DFT results

Within r2SCAN meta-GGA, a Zn atom (bonded to 4 O; 2.49 Å from the defect) at interstitial H (charge +1; as a hydroxyl; nearest metals Zn at 2.4 Å, Zn at 2.5 Å, Zn at 2.5 Å, Zn at 2.6 Å and Zn at 2.6 Å) in amorphous Ga-Zn-O with Ga:Zn = 1:5 (remark: not checked against measurements; a learned potential made the glass; without the cell's charged background, about 0.2 eV higher per unit of positive charge; with the core hole its sign may differ) is found to have an initial-state Zn 1s binding energy relative to the average for zinc in the defect-free film of -0.13 eV and an initial-state ΔBE(Zn 1s) vs. the same atom without the defect of 0.49 eV.

Within r2SCAN meta-GGA, a Zn atom (bonded to 4 O; 3.79 Å from the defect) at an O vacancy holding two H (charge 0; as two H on metals; the missing O was bonded to 1 In and 2 Zn; nearest metals Zn at 2.0 Å, In at 2.1 Å, Zn at 2.3 Å, In at 3.4 Å and In at 3.4 Å) in amorphous In-Zn-O with In:Zn = 2:1 (remark: not checked against measurements; a learned potential made the glass; with the core hole its sign may differ) is found to have an initial-state Zn 1s binding energy relative to the average for zinc in the defect-free film of -0.43 eV and an initial-state ΔBE(Zn 1s) vs. the same atom without the defect of -0.18 eV.